Simulation summary

[r²SCAN molecular dynamics] SiO₂ (amorphous, 1.4 free OH/nm²), one impact of a neutral 25 eV Ar atom, incident along the normal, on a line that passes 0.34 Å from O 0.6 Å below the top and 1.46 Å from Si 1.2 Å below the top, slab at 0 K (remark: the total energy wasn't well conserved; one trajectory, not a mean; a learned potential made the glass): highest recoil energy among the slab's oxygen atoms = 11.80 eV, highest recoil energy among the slab's silicon atoms = 1.39 eV, highest recoil energy among the slab's hydrogen atoms = 0.22 eV